Calculated properties

Task: estimate the r²SCAN+U result for LiCrSi2O6 (space group C2/c).
Answer: modulus of rigidity (G) 79 GPa and elastic modulus 198 GPa

Q: What does r2SCAN meta-GGA give for GaBe<sub>2</sub>AgS<sub>4</sub> (space group I-42m)?
A: The modulus of rigidity (G) is 39 GPa and the elastic modulus is 100 GPa.

Task: estimate the r²SCAN+U result for Cu<sub>3</sub>MgAs<sub>4</sub>O<sub>14</sub> (space group P1).
Answer: modulus of rigidity (G) 40 GPa and elastic modulus 102 GPa

Task: estimate the r²SCAN+rVV10 result for Tb<sub>3</sub>As<sub>2</sub>S (space group Immm).
Answer: modulus of rigidity (G) 62 GPa and elastic modulus 151 GPa

Q: What does r2SCAN meta-GGA give for YInO<sub>3</sub> (space group Ibca)?
A: The modulus of rigidity (G) is 59 GPa and the elastic modulus is 156 GPa.

Q: What does r²SCAN+rVV10 give for Li<sub>3</sub>YIn<sub>4</sub> (space group R-3m)?
A: The modulus of rigidity (G) is 13 GPa and the elastic modulus is 36 GPa.

Q: What does r²SCAN+rVV10 give for ordered Mg<sub>2</sub>Ge<sub>0.5</sub>Si<sub>0.5</sub> (space group R-3m)?
A: The modulus of rigidity (G) is 51 GPa and the elastic modulus is 118 GPa.

In the lab, Cu3AsSe4 (I-42m) shows a shear modulus of 25.2 GPa (298 K, ultrasound) and a Young's modulus of 70 GPa (298 K).
Q: What does r2SCAN meta-GGA give for Cu<sub>3</sub>AsSe<sub>4</sub> (space group Pmn2<sub>1</sub>)?
A: The modulus of rigidity (G) is 28 GPa and the elastic modulus is 74 GPa.

Q: What does r2SCAN meta-GGA give for ScNi<sub>2</sub>In<sub>2</sub> (space group P-3m1)?
A: The modulus of rigidity (G) is 54 GPa and the elastic modulus is 140 GPa.

Q: What does r2SCAN meta-GGA give for PtGe<sub>2</sub> (space group Fm-3m)?
A: The modulus of rigidity (G) is 12 GPa and the elastic modulus is 34 GPa.

Q: What does r2SCAN meta-GGA give for AgCuZnGeTe4 (space group I-4)?
A: The modulus of rigidity (G) is 22 GPa and the elastic modulus is 57 GPa.

Q: What does r2SCAN meta-GGA give for spinel MnFe2O4 (space group Fd-3m)?
A: The modulus of rigidity (G) is 62 GPa and the elastic modulus is 166 GPa.

Q: What does r2SCAN meta-GGA give for YNiRh<sub>2</sub>Si<sub>2</sub> (space group Imma)?
A: The modulus of rigidity (G) is 97 GPa and the elastic modulus is 247 GPa.

Q: What does r2SCAN meta-GGA give for Ir<sub>3</sub>Se<sub>8</sub> (space group R-3)?
A: The modulus of rigidity (G) is 63 GPa and the elastic modulus is 155 GPa.

Q: What does r²SCAN+rVV10 give for Y<sub>2</sub>Ge (space group Pnma)?
A: The modulus of rigidity (G) is 41 GPa and the elastic modulus is 102 GPa.

Q: What does r2SCAN meta-GGA give for BaSr<sub>2</sub>(PO<sub>4</sub>)<sub>2</sub> (space group R3m)?
A: The modulus of rigidity (G) is 35 GPa and the elastic modulus is 93 GPa.

Task: estimate the r2SCAN meta-GGA result for CdAlBiTe (space group Pca2<sub>1</sub>).
Answer: modulus of rigidity (G) 19 GPa and elastic modulus 49 GPa

Task: estimate the DFT (PBEsol) result for Ca4ReN4 (space group P-1).
Answer: modulus of rigidity (G) 51 GPa and elastic modulus 130 GPa

Task: estimate the r2SCAN meta-GGA result for rock-salt InTe.
Answer: modulus of rigidity (G) 15 GPa and elastic modulus 41 GPa

Q: What does r2SCAN meta-GGA give for NiAs-type CuSn?
A: The modulus of rigidity (G) is 42 GPa and the elastic modulus is 109 GPa.

Task: estimate the r2SCAN meta-GGA result for Fe<sub>13</sub>Co<sub>3</sub> (space group P4/mmm).
Answer: modulus of rigidity (G) 89 GPa and elastic modulus 232 GPa

Q: What does r²SCAN+U give for NaCu<sub>3</sub>O<sub>2</sub> (space group Ibam)?
A: The modulus of rigidity (G) is 20 GPa and the elastic modulus is 56 GPa.

Task: estimate the r2SCAN meta-GGA result for CuCrHfSe<sub>4</sub> (space group Imma).
Answer: modulus of rigidity (G) 33 GPa and elastic modulus 86 GPa

Q: What does r2SCAN meta-GGA give for Hf9W4S (space group P63/mmc)?
A: The modulus of rigidity (G) is 46 GPa and the elastic modulus is 125 GPa.